With HSE06 + one-dimensional multiphonon theory, we obtain for interstitial Au in alpha-Al2O3 in R-3c (net spin 0 μB at charge +3 and 1 μB at charge +2, in a metastable form at charge +2) (remark: the same atoms are lower as another defect; other routes probably dominate; the repulsion is overstated; such values missed their lab check badly, and real capture can be far faster) a direct multiphonon-emission cross section for valence-band hole capture at 300 K, q = +2 of 2.3e-24 cm², a direct multiphonon-emission cross section for valence-band hole capture at 450 K, q = +2 of 2.3e-23 cm², a hole capture coefficient C$_p$ at 300 K by direct multiphonon capture, initial charge state +2 of 1.9e-17 cm³/s and a local Arrhenius activation energy of the cross-section for capturing a hole at charge +2, near 300 K of 0.15 eV.
Calculations on Sn on Hf's site next to a vacancy of O in monoclinic HfO2 in P21/c (on the O site with 3 Hf neighbours at a mean 2.08 Å, net spin 0 μB at charge +2 and 1 μB at charge +1, in a metastable form at charge +1) with r2SCAN + one-dimensional multiphonon theory with HSE06 coupling (remark: one charge is never the lowest (negative U); the host also self-traps holes; other routes probably dominate; such values missed their lab check badly, and real capture can be far faster) yield a direct multiphonon-emission cross section for valence-band hole capture at 300 K, q = +1 of 1.3e-21 cm².
With DD-r2SCAN + one-dimensional multiphonon theory with HSE06 coupling, we obtain for B in an interstitial position in Si (net spin 1 μB at charge 0 and 0 μB at charge -1) (remark: one charge is never the lowest (negative U); from an extrapolated curve; other routes probably dominate; such values missed their lab check badly, and real capture can be far faster) a direct multiphonon-emission cross section for valence-band hole capture at 300 K, q = -1 of 6.1e-19 cm².
Calculations on Pd on Zn's site in wurtzite ZnO in P63mc (net spin 2 μB at charge +2 and 3 μB at charge +1) with HISS + one-dimensional multiphonon theory with HSE06 coupling (remark: a lower electronic state was found; one vibration describes it poorly; other routes probably dominate; such values missed their lab check badly, and real capture can be far faster) yield a direct non-radiative multiphonon capture cross-section for electrons at 300 K, defect initially in charge state +2 of 1.5e-20 cm².
Calculations on N in an interstitial position in β-Ga$_2$O$_3$ in C2/m (net spin 2 μB at charge +1 and 1 μB at charge 0, in a metastable form at charge +1) with DD-r2SCAN + one-dimensional multiphonon theory with HSE06 coupling (remark: the host also self-traps holes; such values missed their lab check badly, and real capture can be far faster) yield a direct multiphonon-emission cross section for valence-band hole capture at 300 K, q = 0 of 9e-20 cm².
With r2SCAN + one-dimensional multiphonon theory with HSE06 coupling, we obtain for a substitutional Rh impurity at the Si site in 4H-SiC (on the hexagonal site of Si, net spin 2 μB at charge -1 and 3 μB at charge -2) (remark: such values missed their lab check badly, and real capture can be far faster) a direct non-radiative multiphonon capture cross-section for electrons at 300 K, defect initially in charge state -1 of 3.2e-17 cm².
With r2SCAN + one-dimensional multiphonon theory with HSE06 coupling, we obtain for Li on Zn's site next to a vacancy of In in InGaZnO4 in P2/m (with its cations ordered, on the In site with 6 O neighbours at a mean 2.19 Å, net spin 1 μB at charge -1 and 2 μB at charge -2, in a metastable form at charge -1) (remark: may be a broken-symmetry spin state; one charge is never the lowest (negative U); from an extrapolated curve; such values missed their lab check badly, and real capture can be far faster) a direct non-radiative multiphonon capture cross-section for electrons at 300 K, defect initially in charge state -1 of 1.6e-24 cm².
Calculations on a substitutional Ni impurity at the Ga site in GaN (net spin 3 μB at charge 0 and 2 μB at charge -1) with HSE06 + one-dimensional multiphonon theory (remark: other routes probably dominate; such values missed their lab check badly, and real capture can be far faster) yield a direct multiphonon-emission cross section for valence-band hole capture at 300 K, q = -1 of 4e-18 cm², a direct multiphonon-emission cross section for valence-band hole capture at 150 K, q = -1 of 3.1e-18 cm², a direct multiphonon-emission cross section for valence-band hole capture at 450 K, q = -1 of 9.9e-18 cm², a hole capture coefficient C$_p$ at 300 K by direct multiphonon capture, initial charge state -1 of 4.1e-11 cm³/s and a local Arrhenius activation energy of the cross-section for capturing a hole at charge -1, near 300 K of 0.04 eV.
With HISS + one-dimensional multiphonon theory with HSE06 coupling, we obtain for a substitutional P impurity at the O site in cubic In$_2$O$_3$ (net spin 1 μB at charge +2 and 0 μB at charge +1) (remark: it has rearranged away from the named sites; one charge is never the lowest (negative U); other routes probably dominate; such values missed their lab check badly, and real capture can be far faster) a direct non-radiative multiphonon capture cross-section for electrons at 300 K, defect initially in charge state +2 of 1.3e-15 cm².
With HSE06 + one-dimensional multiphonon theory, we obtain for a substitutional Cr impurity at the Ga site in GaAs (net spin 3 μB at charge 0 and 4 μB at charge -1) (remark: from an extrapolated curve; other routes probably dominate; such values missed their lab check badly, and real capture can be far faster) a direct multiphonon-emission cross section for valence-band hole capture at 300 K, q = -1 of 7.6e-19 cm², a direct multiphonon-emission cross section for valence-band hole capture at 150 K, q = -1 of 3.4e-21 cm², a direct multiphonon-emission cross section for valence-band hole capture at 450 K, q = -1 of 1.4e-17 cm², a hole capture coefficient C$_p$ at 300 K by direct multiphonon capture, initial charge state -1 of 1.2e-11 cm³/s and a local Arrhenius activation energy of the cross-section for capturing a hole at charge -1, near 300 K of 0.20 eV.
With HISS + one-dimensional multiphonon theory with HSE06 coupling, we obtain for a substitutional Re impurity at the Si site in α-quartz SiO$_2$ in P3$_2$21 (net spin 4 μB at charge -1 and 3 μB at charge -2, in a metastable form at charge -2) (remark: the spin is unsure; a lower electronic state was found; one vibration describes it poorly; the repulsion is overstated; depends on where the coupling is taken; such values missed their lab check badly, and real capture can be far faster) a direct non-radiative multiphonon capture cross-section for electrons at 300 K, defect initially in charge state -1 of 1.2e-18 cm².
Calculations on a defect pair of H in an interstitial position and a substitutional P impurity at the Si site in beta-Si$_3$N$_4$ (net spin 1 μB at charge -1 and 0 μB at charge -2) with DD-r2SCAN + one-dimensional multiphonon theory with HSE06 coupling (remark: it has rearranged away from the named sites; one charge is never the lowest (negative U); such values missed their lab check badly, and real capture can be far faster) yield a direct non-radiative multiphonon capture cross-section for electrons at 300 K, defect initially in charge state -1 of 5.1e-20 cm².
With DD-r2SCAN + one-dimensional multiphonon theory with HSE06 coupling, we obtain for a substitutional Cr impurity at the Zr site in monoclinic ZrO$_2$ in P2$_1$/c (net spin 1 μB at charge +1 and 2 μB at charge 0) (remark: the host also self-traps holes; such values missed their lab check badly, and real capture can be far faster) a direct multiphonon-emission cross section for valence-band hole capture at 300 K, q = 0 of 1e-15 cm².
Calculations on Cd on Si's site in zinc-blende SiGe in F-43m (an ordered alloy, net spin 2 μB at charge 0 and 1 μB at charge -1) with DD-r2SCAN + one-dimensional multiphonon theory with HSE06 coupling (remark: the spin is unsure; from an extrapolated curve; other routes probably dominate; such values missed their lab check badly, and real capture can be far faster) yield a direct multiphonon-emission cross section for valence-band hole capture at 300 K, q = -1 of 4.9e-17 cm².
With HISS + one-dimensional multiphonon theory with HSE06 coupling, we obtain for a vacancy on the Si sublattice in hafnon (HfSiO$_4$) (net spin 1 μB at charge -3 and 0 μB at charge -4, in a metastable form at charge -3) (remark: one charge is never the lowest (negative U); an unsure charge correction; the carrier changes its orbital on the way; from an extrapolated curve; other routes probably dominate; such values missed their lab check badly, and real capture can be far faster) a direct multiphonon-emission cross section for valence-band hole capture at 300 K, q = -4 of 1.6e-19 cm².